compound & symmetry & theory & E$_p$,mid/E$_p$,max of the three principal plasma energies & flat-surface absorptance averaged over the solar spectrum [%] & luminous transmittance in daylight (200 nm film) [%] & plasmonic quality factor −ε$_1$/ε$_2$ at 555 nm & optical reflectance for 555 nm light [%] & 555 nm reflectivity contrast between light polarizations [points] \\
\hline
Hf$_3$TaRu$_4$ intermetallic & P4/mmm & r²SCAN & 1 & 46 & 0.00 & 0.00 & 49 & 2 \\